Computed values

compound; symmetry; case; functional; remark; result
InGaZnO4; P2/m; substitutional nitrogen impurity at the oxygen site, with its cations ordered, on the O site with 2 Ga + 2 Zn neighbours at a mean 1.99 Å, net spin 1 μB at charge +2 and 2 μB at charge +1, in a metastable form at charge +1; r2SCAN; "one charge is never the lowest (negative U); a lower electronic state was found; one charge would lose its carrier to a band; from an extrapolated curve; such values missed their lab check"; "E(q = +1, Req of q = +2) − E(q = +1, Req of q = +1) 0.61 eV; SHR in charge state +1, from the geometry of charge state +2 30"
β-Ga2O3; C2/m; substitutional technetium impurity at the gallium site, on the Ga site with 6 O neighbours at a mean 2.00 Å, net spin 2 μB at charge +2 and 3 μB at charge +1; DD-r²SCAN; such values missed their lab check; "E(q = +2, Req of q = +1) − E(q = +2, Req of q = +2) 0.97 eV; SHR in charge state +2, from the geometry of charge state +1 20; effective phonon energy at charge +2, +2/+1 configuration coordinate 41 meV; E(q = +1, Req of q = +2) − E(q = +1, Req of q = +1) 1.08 eV; SHR in charge state +1, from the geometry of charge state +2 22; effective phonon energy at charge +1, +2/+1 configuration coordinate 43 meV"
Si-I; -; complex of the vacancy and a substitutional zinc impurity, net spin 1 μB at charge -1 and 2 μB at charge -2, in a metastable form at charge -2; r2SCAN; "it has rearranged away from the named sites; the spin is unsure; one charge would lose its carrier to a band; such values missed their lab check"; "E(q = -1, Req of q = -2) − E(q = -1, Req of q = -1) 0.02 eV; SHR in charge state -1, from the geometry of charge state -2 0.70; effective phonon energy at charge -1, -1/-2 configuration coordinate 27 meV; E(q = -2, Req of q = -1) − E(q = -2, Req of q = -2) 0.02 eV; SHR in charge state -2, from the geometry of charge state -1 0.75; effective phonon energy at charge -2, -1/-2 configuration coordinate 28 meV"
β-Si3N4; -; iron in an interstitial position, net spin 3 μB at charge +1 and 2 μB at charge 0; HSE06; such values missed their lab check; "E(q = +1, Req of q = 0) − E(q = +1, Req of q = +1) 0.54 eV; SHR in charge state +1, from the geometry of charge state 0 6.1; effective phonon energy at charge +1, +1/0 configuration coordinate 74 meV; E(q = 0, Req of q = +1) − E(q = 0, Req of q = 0) 0.51 eV; SHR in charge state 0, from the geometry of charge state +1 5.9; effective phonon energy at charge 0, +1/0 configuration coordinate 71 meV"